Simulation summary

| Crystal | Symmetry | Theory | Electric field gradient Vzz at Rb [×10²¹ V/m²] | Quadrupole asymmetry parameter for rubidium | Magnitude of the Rb quadrupole coupling constant [MHz] | Highest NQR transition frequency for Rb [MHz] | Electric field gradient Vzz at I [×10²¹ V/m²] | Quadrupole asymmetry parameter for iodine |
|---|---|---|---|---|---|---|---|---|
| Rb2Fr3IO6 | No. 12 | r2SCAN | 12.0 | 0.17 | 38.7 | 19.4 | 1.92 | 0.09 |